Simulation summary

baddeleyite-type hafnia, Ta-Ba pair (Ta_Hf–Ba_Hf), charge -2, spin 1/2, about C1 symmetry, nucleus: Ta with 7 O at 1.94 to 2.35 Å, part of the defect and with the most spin
functional: DD-PBE0 on HSE06 geometries
remark: transition-metal guests' couplings missed their lab check; much of the isotropic part may be the PAW potential's error; the PAW potential made test molecules' isotropic parts too large; the orbital term is left out, and may be large; the isotropic part lacks core polarization
isotropic ¹⁸¹Ta hyperfine coupling a: -525 MHz